{"compound": "nitrogen vacancy (V_N) in the vicinity of the Al2O3/Al0.25Ga0.75N(0001) interface", "system": "6.1 Å deep in Al0.25Ga0.75N from interface 2, the N-polar (000-1) face of Al0.25Ga0.75N in contact with Al2O3, coordinated by 1 Al and 3 Ga", "method": "HSE", "remark": "one site in one model", "net spin moment (charge state +2) [μB]": 1, "shortest distance across the vacancy, Al-Ga (charge state +2) [Å]": 3.50, "largest Hirshfeld spin of one atom, on Ga (charge state +2) [μB]": 0.15}
{"compound": "amorphous Ta2O5 with 4.7 OH per nm²", "system": "bis(ethylcyclopentadienyl)ruthenium adsorbed on a full inhibitor layer of bis(dimethylamino)dimethylsilane (bound by SiMe2(NMe2)2 + H* → SiC4H12N* + C2H7N; 3.1 per nm²), less one molecule per cell,, 1.27 nm² cell", "method": "ωB97M-V//r2SCAN+rVV10", "remark": "not checked against measurements; one patch of a glass that a learned potential made; the slab has a lower form", "molecular adsorption energy (negative if bound) [eV]": -0.85}
{"compound": "polar orthorhombic (Pca21) HfO2 with 50% Zr on the cation sites, the dopants filling adjacent cation planes in turn, normal to the b axis", "system": "polar–spacer layer exchange pathway, uniform ferroelectric switching in a Hf16Zr16O64 supercell at zero stress", "method": "r²SCAN", "remark": "not checked against measurements; another path to the same state is lower", "switching barrier [meV per formula unit]": 70.7}
{"compound": "hydroxylated α-Al2O3(0001) with a bridging OH density of 15.3 nm⁻²", "system": "band of the Al-O stretch of OH bonded to two Al (one mode per cell) at the reacting site after the step O-H* + MoCl5 → O-MoCl4* + HCl, cell area 1.4 nm²", "method": "GGA-PBEsol", "remark": "the product may have lower forms", "mean length of the stretching bonds [Å]": 1.797}
{"compound": "an isolated pair of neutral Cd and W atoms", "system": "lowest electronic state found, head-on collision, by centre-of-mass energy", "method": "scalar-relativistic r2SCAN", "remark": "not checked against measurements; lacks spin-orbit coupling, which matters here", "distance of closest approach (at 1 eV) [Å]": 2.239, "distance of closest approach (at 3 eV) [Å]": 2.065, "distance of closest approach (at 10 eV) [Å]": 1.803, "distance of closest approach (at 30 eV) [Å]": 1.523, "distance of closest approach (at 100 eV) [Å]": 1.221}
{"compound": "gaseous Si(OMe)(OEt)", "system": "name: ethoxo(methoxo)silicon", "method": "ωB97M-V without VV10//ωB97X-D3(BJ)", "remark": "not checked against measurements", "mean static electronic polarizability [Å³]": 11.4}
{"compound": "4H-SiC(0001) surface whose top silicon atoms each carry one chemisorbed OH", "system": "Al atom (bonded to 3 C, and to O of the surface) of intact adsorbed AlEt3, θ = 1.02 nm⁻²", "method": "HSE06 ΔSCF on r2SCAN+rVV10 geometries", "remark": "its lab check passed, but had no case like this; an idealized termination; its calibration, in a metal, may not carry over", "core-level Al 2p3/2 binding energy (from the vacuum level of the adsorbate-free surface, calibrated to one measured line) [eV]": 76.93}
{"compound": "amorphous Si3N4 with 4.3 NH2 and 4.3 NH per nm²", "system": "reaction N-H* + IMe → N* and (IMe·H)* (IMe = 1,3-dimethylimidazol-2-ylidene), 1.16 nm² cell", "method": "rev-vdW-DF2//r2SCAN+rVV10", "remark": "not checked against measurements; its edge-sharing tetrahedra may be unusually reactive; one patch of a glass that a learned potential made; the slab has a lower form", "reaction energy (from the separated reactants to the adsorbed products) [eV]": -0.55}
{"compound": "the third intermediate in the aqueous cleavage of the Si-N bond of SiF3-N(SiH3)2 (a cluster model of silicon nitride) by HF with H3PO4", "system": "3 further explicit waters, etchant at 1 mol/L, its parts already together, associative path; at this point: adduct", "method": "B3LYP-D4/C-PCM", "Si-N distance (bond to the leaving group) [Å]": 1.980, "Si-O distance (new bond) [Å]": 1.834, "angle between the new bond and the bond to the leaving group [degrees]": 87}
{"compound": "polar o-phase of HfO2 (Pca2₁)", "system": "film orientation (001), biaxial strain -2%, switching mode uniform, path with polar and spacer layers exchanged", "method": "RPA@r2SCAN on r2SCAN+rVV10 geometries", "remark": "not checked against measurements", "switching barrier [meV per formula unit]": 85.5}
{"compound": "AlMe2(OiPr) adsorbed on amorphous SiO2 with 4.1 Si-CH3 per nm²", "system": "coverage 0.69 per nm², intact", "method": "r2SCAN+rVV10", "remark": "not checked against measurements; one small patch, and a learned potential made the glass; counts from the monomer, though the vapour can be largely dimers", "adsorption energy (negative if bound) [eV]": -1.36}
{"compound": "aqueous cleavage of the Si-O bond of Si(CH3)(OCH3)(CH2OC(O)(C(CH3)(=CH2)))-OCH3 by acid hydrolysis with H3O⁺", "system": "1 M etchant, 3 more waters treated explicitly, associative channel", "method": "ωB97M-V/SMD//B3LYP-D4", "remark": "this method missed its lab check; probably too high, as the hydronium must stay beside the bond", "Gibbs energy barrier at 25 °C (largest rise from the reactants or any minimum reached first) [kJ/mol]": 64.3, "log10 of the Eyring rate per bond in s⁻¹ (25 °C, 1 mol/L of etchant)": 1.5, "log10 of the second-order Eyring rate constant per bond in L mol⁻¹ s⁻¹ (25 °C, dilute limit)": 1.5}
{"compound": "HfO2 in the tetragonal P42/nmc structure with La replacing 6.25% of the cations, charge-balanced by vacancies on 1.56% of the O sites", "system": "film constrained in plane to the (111) net of the polar phase, biaxially strained by -2%, own lowest-energy orientation, alloy modeled by one Hf30La2O63 SQS", "method": "HSE06 on r2SCAN+rVV10 geometries", "remark": "not checked against measurements; the tetragonal cell is distorted, and is tetragonal only on average", "calculated band gap (counting any defect levels) [eV]": 5.79}
{"compound": "reaction C2H4* → 2 CH2* on Mo/Si-terminated tetragonal MoSi2(110)", "method": "rev-vdW-DF2", "remark": "this method missed its lab check", "activation barrier from the adsorbed reactant [eV]": 1.49, "energy of the transition state relative to the gas-phase reactant [eV]": 0.24}
{"compound": "non-crystalline In–Ga–Zn oxide with [In]:[Ga]:[Zn] = 10:1:1", "system": "O atom (bonded to 3 In; 3.34 Å from the defect) at interstitial H (charge -1; as a hydroxyl; nearest metals In at 2.6 Å, Zn at 2.6 Å, In at 2.7 Å, In at 2.8 Å and Zn at 2.9 Å)", "method": "r²SCAN", "remark": "such values missed their lab check; a learned potential made the glass; it may ionize in a larger cell; metals trap two of the electrons, and in HSE06 such forms are almost never as stable as charge +1", "quadrupole coupling C_Q of ¹⁷O [MHz]": 4.24, "field-gradient asymmetry η": 0.27}
{"compound": "fragmentation of gaseous CrO2(NH2)2 into CrO2(NH2) and NH2⁻ upon electron capture", "method": "B2GP-PLYP-D3(BJ)//ωB97X-D3(BJ)", "remark": "not checked against measurements; the double hybrid and the other functionals disagree; a structure keeps a stray imaginary mode; spin-contaminated", "thermochemical threshold energy at 0 K [eV]": 4.26}
{"compound": "reaction Al(N(CH3)2)3* + TiCpCl3* → Al(N(CH3)2)3Cl* + TiCpCl2* on Al-terminated γ-TiAl(110)", "method": "RPBE//rev-vdW-DF2", "remark": "may include the slab's own magnetism; close to its periodic image, so may depend on the cell's size", "activation barrier from the separately adsorbed reactants [eV]": 1.45}
{"compound": "(Nb_WV_Se) pair in suspended monolayer 2H-WSe2", "method": "r2SCAN+rVV10", "remark": "a lower bound, as the guest's own compounds aren't counted; not checked against measurements", "formation energy when neutral (W-rich, with Nb from bcc Nb) [eV]": 1.05, "formation energy when neutral (Se-rich, with Nb from bcc Nb) [eV]": 0.24}
{"compound": "beta-Ga2O3", "system": "Fe-for-Ga substitution, charge +1, spin 2, on the Ga site with 6 O at a mean 2.00 Å, about C1 symmetry, nucleus: Fe with 6 O at 1.84 to 2.16 Å, part of the defect and with the most spin", "method": "PBEsol on HSE06 geometries", "remark": "the ground state is unsure", "net spin on the atom (in its Voronoi cell) [electrons]": 3.198}
{"compound": "the gas-phase dissociative electron attachment e⁻ + PH2(SiMe3) → PH(SiMe3) + H⁻", "method": "CCSD(T)//ωB97X-D3(BJ)", "remark": "not checked against measurements", "thermochemical threshold energy at 0 K [eV]": 2.75}
{"compound": "the gas-phase dissociation InMe(iPr) → In(iPr) + CH3", "method": "ωB97M-V//ωB97X-D3(BJ)", "remark": "not checked against measurements", "bond dissociation energy at 0 K [eV]": 1.18}
{"compound": "bare RuAl(110)", "system": "surface Ru atom (bonded to 6 Al and 4 Ru, and to 2 C of the adsorbate; 0.2 Å above the adsorbate-free surface's top heavy atom; one of 2 alike) beside intact adsorbed (benzene)(1,3-cyclohexadiene)ruthenium, coverage 1.00 per nm²", "method": "r2SCAN on r2SCAN+rVV10 geometries", "remark": "partly dissociated, with a bond stretched by over 18%; at best metastable, as a reacted form is lower", "Bader charge of Ru (ground state) [e]": -1.26, "Bader charge of Ru (with the core hole, counting its charge) [e]": -1.19}
{"compound": "free pair of neutral germanium and gold atoms", "system": "energetically most favorable electronic state identified", "method": "scalar-relativistic r2SCAN", "highest occupied orbital energy (0.8 Å apart) [eV]": -4.98, "highest occupied orbital energy (0.9 Å apart) [eV]": -5.14, "highest occupied orbital energy (1 Å apart) [eV]": -4.94, "highest occupied orbital energy (1.1 Å apart) [eV]": -5.17, "highest occupied orbital energy (1.2 Å apart) [eV]": -4.72, "highest occupied orbital energy (1.3 Å apart) [eV]": -4.53}
{"compound": "gaseous TiHCl2", "system": "name: dichlorohydridotitanium", "method": "ωB97X-D3(BJ)", "harmonic wavenumber (mode 1 of 6 in ascending order) [cm-1]": 91, "harmonic wavenumber (mode 2 of 6 in ascending order) [cm-1]": 97, "harmonic wavenumber (mode 3 of 6 in ascending order) [cm-1]": 412, "harmonic wavenumber (mode 4 of 6 in ascending order) [cm-1]": 424, "harmonic wavenumber (mode 5 of 6 in ascending order) [cm-1]": 583, "harmonic wavenumber (mode 6 of 6 in ascending order) [cm-1]": 1778}
{"compound": "gaseous CoH(CO)2⁻", "system": "doublet, anion of: dicarbonylhydridocobalt", "method": "ωB97X-D3(BJ)", "zero-point energy [eV]": 0.545, "lowest harmonic wavenumber [cm-1]": 47, "highest harmonic wavenumber [cm-1]": 2017}
{"compound": "wurtzite GaN with In on 33.3% of the cation sites", "system": "(0001) film at -2% biaxial strain, one quasi-random Ga32In16N48 cell", "method": "r²SCAN", "remark": "not checked against measurements", "electromechanical coupling kt² [%]": 1.2}
{"compound": "originally adsorbate-free bixbyite In2O3(111) following oxygen-to-fluorine exchange (5.1 O removed per nm², 2 F added per O removed)", "system": "1.78 nm² surface cell", "method": "HSE06//r2SCAN+rVV10", "remark": "a rebuilt layer, which a real surface needn't reach", "shift of the vacuum level from the unmodified surface (against the potential deep in the slab) [eV]": 0.68}
{"compound": "SiClN(C(CH3)(NCH3))(CH3) on NiSi(111) with mixed Ni–Si termination", "method": "rev-vdW-DF2", "remark": "this method missed its lab check; some starts fell apart, so it may be short-lived", "formation energy (against CH4(g), NH3(g), SiH4(g), HCl(g) and H2(g)) [eV]": 1.28}
{"compound": "SiF4 on hydroxyl-covered rutile SnO2 (110) with μ1-OH and bridging OH densities of 4.7 and 4.7 nm⁻², respectively", "system": "molecularly adsorbed at 0.78 per nm²", "method": "r2SCAN+rVV10", "remark": "not checked against measurements; depends on the slab's thickness", "adsorption energy (negative if bound) [eV]": -0.49}
{"compound": "ZnTe", "space_group": "F-43m", "system": "Zr on Zn's site", "method": "r2SCAN+rVV10 with HSE06 band edges", "remark": "spin-orbit coupling matters here, and is left out; less sure for a partly filled d or f shell", "transition level above valence band (+2/+1) [eV]": 0.70, "transition level below conduction band (+2/+1) [eV]": 1.62, "transition level above valence band (+1/0) [eV]": 1.33, "transition level below conduction band (+1/0) [eV]": 1.00, "transition level above valence band (0/-1) [eV]": 1.99, "transition level below conduction band (0/-1) [eV]": 0.34}
{"compound": "MoO2Cl2 adsorbed on the hydroxylated (10-10) surface of wurtzite ZnO carrying 3.0 terminal OH, 3.0 bridging OH and 3.0 H2O per nm²", "system": "coverage 0.75 per nm², reacted: split into MoO3HCl (with OH from the surface, unbound) and Cl (on Zn), 1 Mo-Cl bond opened", "method": "HSE06-D3//r2SCAN+rVV10", "remark": "not checked against measurements; other products may be lower", "reactive adsorption energy from the gas (negative if exothermic) [eV]": -1.67}
{"compound": "ferroelectric orthorhombic ZrO2", "system": "Cr-for-Zr substitution, growth conditions chosen to minimise the dopant's formation energy, chemical potentials of -4.49 eV (Cr) and -8.99 eV (Zr) referenced to the elements", "method": "r2SCAN with HSE06 band edges", "remark": "not checked against measurements", "formation energy with Fermi level at valence band top (charge +2) [eV]": -1.09, "formation energy with Fermi level at valence band top (charge +1) [eV]": -0.13, "formation energy with Fermi level at valence band top (charge 0) [eV]": 1.39, "formation energy with Fermi level at valence band top (charge -1) [eV]": 3.47, "formation energy with Fermi level at valence band top (charge -2) [eV]": 7.91, "formation energy with Fermi level in mid gap [eV]": 0.72}